Simulation summary

Compound & Symmetry & Case & Method & Remark & Result & experimental value \\
\hline
cubic Cr$_{7}$Ge & Pm$\bar{3}$ & +2% biaxial strain in (111), no Poisson relaxation & LDA & - & theoretical E$_{gap}$ 0.00 eV & - \\
tetragonal MnIr$_{3}$ & I4/mmm & magnetic ordering: UUD & PBEsol & - & near-Fermi-level density of states (DOS, window half-width ≈ 0.4 eV) 0.927 states/eV per atom; spin polarisation in the vicinity of the Fermi level 4.75 %; largest local spin magnetic moment μ$_{spin}$ 2.542 μ_B; energy relative to the solution from a ferromagnetic initial guess -34.82 meV per Mn atom & - \\
tetragonal AlB$_{4}$N$_{5}$ & I$\bar{4}$ & [001] axis strained uniaxially by +3% & TPSS & - & average volume per atom 6.9 Å³/atom & - \\
tetragonal TbPdAl$_{5}$ & P4/mmm & - & PBEsol & without LO-TO splitting & maximum zone-center phonon frequency (no LO-TO splitting) 329 cm⁻¹ & - \\
cubic MnRu & Pm$\bar{3}$m & - & HSE12 & doubtful & near-Fermi-level density of states (DOS, window half-width ≈ 0.2 eV) 0.351 states/eV per atom; spin polarisation in the vicinity of the Fermi level 35.09 %; largest local spin magnetic moment μ$_{spin}$ 3.964 μ_B & - \\
cubic Cd$_{3}$In & Pm$\bar{3}$m & ε$_{biax}$ = +2.4% in the (001) plane & r2SCAN-L & - & near-Fermi-level density of states (DOS, window half-width ≈ 0.2 eV) 0.384 states/eV per atom; ⟨v$_{F}$⟩ 12.88 10⁵ m/s; half-trace of the in-plane stress tensor (compression negative) 1.620 GPa & - \\
LuGa3 & I4/mmm & - & r2SCAN & - & ρ 8.583 g cm⁻³; mean nearest-neighbor separation 2.761 Å; lattice parameter a 7.307 Å; c-axis lattice parameter 11.14 Å; average distance from the Lu site to its 12 nearest neighbors 3.037 Å & - \\
GaCuSO & R3m & - & SOGGA11-X & - & average volume per atom 15.2 Å³/atom & - \\
tetragonal RuRhCo$_{2}$Al$_{4}$ & I4/mmm & ε$_{biax}$ = +1.5% in the (001) plane & LDA & - & theoretical E$_{gap}$ 0.00 eV & - \\
Pb4Zn4Se2Te3S3 & Pm & - & PBEsol & doubtful: the gap is so narrow that the bands may be inverted & direction-averaged hole mass m$_{h}$ (harmonic mean) 0.482 m₀ & - \\
monoclinic Rh$_{6}$Cu$_{3}$AlIn$_{2}$ & C2/m & - & r2SCAN & - & near-Fermi-level density of states (DOS, window half-width ≈ 0.4 eV) 0.885 states/eV per atom; arithmetic mean of the Voigt and Reuss shear moduli 67.61 GPa; VRH Young's modulus 181.7 GPa; polycrystalline Poisson's ratio ν (Hill average) 0.343; longitudinal wave velocity of the polycrystalline aggregate 5.207 km/s; transverse acoustic velocity v$_{T}$ in polycrystalline form 2.543 km/s & - \\
orthorhombic InSc$_{3}$N$_{4}$ & Imm2 & in the GaSc$_{3}$N$_{4}$ lattice & HSE12s & - & theoretical E$_{g}$ (direct) 3.191 eV & - \\
CaHfPb2O6 & P4mm & - & mBJ & - & theoretical E$_{gap}$ 2.00 eV & - \\
triclinic AlAsSSe$_{3}$ & P1 & [010] axis strained uniaxially by -0.8% & HISS & - & average volume per atom 26.8 Å³/atom & - \\
Mg2CuHg3O6 & C2/m & - & PBEsol & - & average distance from the Cu site to its 6 nearest neighbors 2.080 Å & - \\
Hg2NBr & P63/mmc & - & PET-MAD-S 1.6 (machine-learned potential) & - & E$_{f}$ 0.07 eV per atom & Hg2NBr (phase not stated): formation enthalpy = 15 kcal/mol \\
trigonal Cd$_{3}$Hg$_{5}$S$_{7}$Se & P3m1 & - & PET-OMat-S (machine-learned potential) & - & E$_{f}$ -0.32 eV per atom & - \\
La3NbO7 & Cmcm & - & HSE06 & - & theoretical E$_{gap}$ 4.35 eV & La3NbO7 (phase not stated): band gap = 3.9 eV (powder) \\
cubic TaRuFeTl & F$\bar{4}$3m & - & HISS & - & arithmetic mean of the Voigt and Reuss shear moduli 123.4 GPa; VRH Young's modulus 314.7 GPa; C11 360.9 GPa; C12 169.6 GPa; C44 146.2 GPa; polycrystalline Poisson's ratio ν (Hill average) 0.275 & - \\
MnTiF6 & P-1 & -3% biaxial strain in the (010) plane & PBEsol & doubtful & electron band mass 3.41 m₀ & - \\
hexagonal Y$_{2}$TiLi$_{6}$ & P6/mmm & - & HSE06 & doubtful: it includes the strain energy of another functional's geometry & E$_{f}$ 0.28 eV per atom & - \\
tetragonal YUBi$_{2}$ & P4/mmm & - & LDA & - & average volume per atom 29.5 Å³/atom & - \\
orthorhombic MnFe$_{3}$PtNi & Pmm2 & under an applied pressure of 2.5 GPa & LDA & doubtful & near-Fermi-level density of states (DOS, window half-width ≈ 0.2 eV) 1.202 states/eV per atom; spin polarisation in the vicinity of the Fermi level -12.95 %; largest local spin magnetic moment μ$_{spin}$ 2.364 μ_B & - \\
monoclinic Hg$_{2}$Zn$_{4}$SSe$_{5}$ & Cm & - & PBEsol & - & average volume per atom 23.9 Å³/atom & - \\